DFT results

1. Ca₃In₆Bi₂Sb [C2/m, No. 12]: DFT (r2SCAN) mean nearest-neighbour (NN) distance of bismuth for a coordination number of 12 3.411 Å, mean nearest-neighbour (NN) distance of antimony for a coordination number of 12 3.392 Å